r²SCAN predicts that MgAl2TiO6 in P21/c has a mean atomic volume of 10 Å3/atom.

HSE gives Pb2AsI in R-3m a calculated energy band gap of 0.0 eV.

r2SCAN+U gives LiNi5CoO8 in Immm a bulk modulus B0 of 175 GPa.

r²SCAN predicts that Sn3Si in P-1 has a magnetic moment of 0.0 μB per atom.